DFT results

PBEsol gives TaCo4Au (F-43m) (no spin) a volume of 12.0 Å³/atom.
HSE06 gives cubic TbPt₄Au (F4̄3m, cubic) a calculated band gap of 0.00 eV.